DFT results

Crystal; Space group; Case; Theory; Remark; Result
ZrIrSi(100) surface; Pnma, #62; 6.5 Å film; HSE06; -; near-Fermi-level density of states (DOS, window half-width ≈ 0.2 eV) 0.510 states/eV per atom
La₂Zn₄SnGe₃; P4̄m2, #115; neutral Bᵢ defect, 30-atom cell; r²SCAN+D3(BJ)-ATM+SOC; -; near-Fermi-level density of states (DOS, window half-width ≈ 0.4 eV) 0.286 states/eV per atom
YCuAs2; I4/mmm; -; r2SCAN; -; formation energy per atom -0.93 eV/atom
ordered Zr₀.₂Ti₀.₈; I4/m, #87; -; r2SCAN; -; "cell parameter a 6.642 Å; length of lattice vector c 4.190 Å; calculated density 5.079 g/cm³; avg. NN distance r_NN 2.864 Å; minimum nearest-neighbour distance 2.832 Å"
CoPtCu₂(100) surface; I4/mmm, #139; 3.6 Å film; MS-B86bl; doubtful: it includes the strain energy of another functional's geometry; surface energy σ 1.81 J/m^2
Mg₃RhPt₂In₃; P6̄2m, #189; -; PET-OMat-S (machine-learned potential); -; "Voigt–Reuss–Hill shear modulus 31.08 GPa; aggregate Young's modulus Y (VRH) 83.32 GPa; elastic constant C11 150.6 GPa; elastic constant C12 90.10 GPa; elastic constant C13 73.95 GPa; elastic constant C33 79.36 GPa"
Y₂Pt₃Cu; P6₃/mmc, #194; Ta_Y defect, 1 in 12; r²SCAN+SOC; doubtful: it includes the strain energy of another functional's geometry; substitution energy 2.79 eV
Cr₄TiSe₈; P3̄m1, #164; As_Se defect (4-fold site), 1 in 16; HSE06; -; "near-Fermi-level density of states (DOS, window half-width ≈ 0.4 eV) 0.118 states/eV per atom; spin polarization near E_F 62.58 %; net spin magnetization integrated over the cell 23.02 μ_B; largest on-site spin moment 3.210 μ_B"
Sr₂Ti₂Bi₂OF₂(100) surface; I4/mmm, #139; 6.1 Å film; PET-OMat-S (machine-learned potential); -; surface energy σ 0.72 J/m^2
PdNi2Al3; P4/mmm; -; HSE03; -; calculated band gap 0.00 eV
InAl₅N₃P₃; P3m1, #156; neutral V_P defect (next to 1 Al and 3 In), 48-atom cell; r²SCAN+D3(BJ)+SOC; -; near-Fermi-level density of states (DOS, window half-width ≈ 0.4 eV) 0.084 states/eV per atom
SrAuZn₁₁; P1̄, #2; -; r2SCAN; -; "cell parameter a 5.151 Å; unit cell dimension b 6.872 Å; length of lattice vector c 6.932 Å"
Y₂ZrN₃; I4/mmm, #139; La_Y defect, 1 in 10; HSE06; -; near-Fermi-level density of states (DOS, window half-width ≈ 0.4 eV) 0.162 states/eV per atom
Mg3AuAg2; P-3m1; neutral Mg vacancy (next to 7 Ag and 1 Au), 36-atom cell; PBEsol; -; near-Fermi-level density of states (DOS, window half-width ≈ 0.4 eV) 0.281 states/eV per atom
TiTaMoCo(110) surface; F4̄3m, #216; 4.3 Å film; PBEsol; -; surface energy σ 2.56 J/m^2
PtNi₂Te₃SeS₂; P1, #1; -; rev-vdW-DF2; -; cell volume per atom 19.9 Å^3/atom